low-density amorphous structure of InGaZnO$_4$ at 5.53 grams per cubic centimetre, In atom (bonded to 4 O and 1 H; to 4 O without the defect; 2.30 Å from the defect) at interstitial H (charge -1; as H on metal; nearest metals Zn at 1.6 Å, Zn at 1.7 Å, In at 2.3 Å, Ga at 3.3 Å and Zn at 3.5 Å)
functional: HSE06 on r2SCAN geometries
remark: such values missed their lab check, which had only other elements; a learned potential made the glass; usually not the lowest form at this charge
indium-115 quadrupolar coupling C_Q: 204 MHz